Ca₂O₆TaTl (R3, #146) / r²SCAN / enthalpy of formation: -2.67 eV atom⁻¹